Tl2AgNbS4 (space group Fddd)
functional: r2SCAN+rVV10
heat of formation: -0.69 eV per atom

HfZrCuSi4 (space group Cmcm), (0 4 1) surface
functional: r²SCAN
work function: 4.84 eV

Er3Mn2Co7 (space group R-3m), (0001) surface
functional: r²SCAN
E_surf: 1.84 J/m²

ordered ZnSe0.2S0.8 (space group I-4), (1 3 2) surface
functional: r²SCAN
E_surf: 0.52 J/m²

Ir2ZrSi (space group Pnma)
functional: r²SCAN
shear modulus μ: 94 GPa
modulus of elasticity in tension: 250 GPa

Ta3GaSi (space group Pmc21)
functional: r²SCAN
remark: 49% if the elements aren't told apart
dominant facet family's share of the equilibrium crystal shape (ECS) area: 27.3 %

Ga4Sb2S9 (space group P21/m)
functional: DD-RSH-CAM with spin-orbit coupling
computed energy by which the lowest direct gap exceeds the band gap with the DD-RSH-CAM functional: 0.19 eV

CaAl2O4 (space group P21/m)
functional: r²SCAN
ρ: 3.63 g/cm³
E_hull (compound itself excluded from the hull): -11 meV atom⁻¹
crystal binding energy relative to isolated atoms: 6.27 eV per atom
observed: CaAl2O4 (P21/c): density = 2.981 g/cm³ (298 K)

CuCd2AlSe4 (space group I-42m)
functional: r2SCAN+rVV10
magnetic moment: 0.00 μB/atom

Hf4BN3 (space group Pm-3m), dilute Bi solute
functional: r²SCAN
solution energy of Bi: 6.45 eV
solution energy of Bi referenced to its chemical potential at saturation: 6.59 eV
volume change per Bi solute atom: 10.0 Å3

Cu2CdGeTe2Se2 (space group Fmm2), (113) surface
functional: r2SCAN+rVV10
E_surf: 0.52 J/m²

GdNiO2 (space group C2/m)
functional: HSE
computed minimum direct band gap: 2.81 eV
ρ: 6.39 g/cm³
E_hull (compound itself excluded from the hull): 120 meV atom⁻¹

Fe2Pt (space group I4/mmm), neutral missing iron atom (v_Fe)
functional: r²SCAN
change in net magnetic moment per vacancy: -2.4 μ_B

LiNi6Ga6 (space group P6/mmm), (10-11) surface, no spin
functional: r²SCAN
work function: 4.11 eV

BaGeSi3O9 (space group P-6c2)
functional: HSE
computed minimum direct band gap: 6.29 eV

Co4Pt (space group I4/m), (1 0 0) surface
functional: r²SCAN
work function: 4.37 eV

Bi7AlGe8Te20 (space group P3m1)
functional: HSE
computed band gap: 1.03 eV

BaHCl3 (space group P21/m)
functional: r2SCAN+rVV10
volume per atom: 27.2 A^3/atom

MgAg2Cd2 (space group C2/m)
functional: r²SCAN
heat of formation: -0.11 eV per atom

K2NdBr5 (space group Pnma), (0 1 1) surface
functional: r2SCAN+rVV10
remark: about 0.6 eV more on a face of like energy; 4f levels left out
E_vac − E_CBM (semilocal DFT): 2.09 eV
ionisation potential from a semi-local functional: 6.49 eV

Ag4Hg3Sn2Se9 (space group Cm)
functional: HSE
computed band gap: 0.28 eV

Na4Sr2SiAs4 (space group Cmc21)
functional: HSE
heat of formation: -0.76 eV per atom

Ti3Tc2Al (space group P4/mmm)
functional: r²SCAN
volume per atom: 15.3 A^3/atom

Y3Tl5 (space group Cmcm)
functional: r²SCAN
ρ: 10.03 g/cm³
E_hull (compound itself excluded from the hull): -14 meV atom⁻¹
crystal binding energy relative to isolated atoms: 3.26 eV per atom
density of states at the Fermi energy: 0.49 per eV per atom